Simulation summary

compound & symmetry & method & magnetic moment per atom [μ_B/atom] \\
\hline
Tl$_2$CaS$_2$ & R-3m & r²SCAN+rVV10 & 0.00 \\